crystal & theory & calculated smallest direct band-gap energy E$_{g}$,dir [eV] \\
\hline
beta'-Mo$_{9}$O$_{26}$ & HSE06 & 0.53 \\